| compound | symmetry | case | method | result |
|---|---|---|---|---|
| CaO | - | +3% shear, axes [110] and [001] | MS2 | energy difference ΔE with respect to the unstrained lattice 3.159 meV/atom; τ_shear 2.394 GPa |
| Cs2SnHgBr6 | #148 | +3.6% isotropic strain within the (0001) plane | DFT (PBEsol) | mean atomic volume 37 Å³ per atom |